Simulation summary

harmonic transition-state theory on r2SCAN+rVV10//rev-vdW-DF2 run on reaction Ru(EtCp)2* → Ru(EtCp)* + (EtCp)* on Ru(0001) precovered with 5.0 O per nm², slab cell with a surface area of 1.59 nm² (remark: the same calculation in rev-vdW-DF2 missed its lab check on clean surfaces' barriers; a lower path, on which other bonds change too, may exist; the path may rise further; only an estimate, as no saddle converged; may be too fast, as any rise to the separated fragments isn't counted) finished: 200 °C forward rate constant, log10(k/s⁻¹) = -5.3, 300 °C forward rate constant, log10(k/s⁻¹) = -2.1, 400 °C forward rate constant, log10(k/s⁻¹) = 0.2
harmonic transition-state theory on RPBE//rev-vdW-DF2 run on the reaction NHN* → NH* + N* on Mo(321) finished: 200 °C forward rate constant, log10(k/s⁻¹) = 11.9, 300 °C forward rate constant, log10(k/s⁻¹) = 12.1, 400 °C forward rate constant, log10(k/s⁻¹) = 12.3, common logarithm of the rate constant of the back reaction in s⁻¹ per site, at 300 °C and unit coverages = -8.2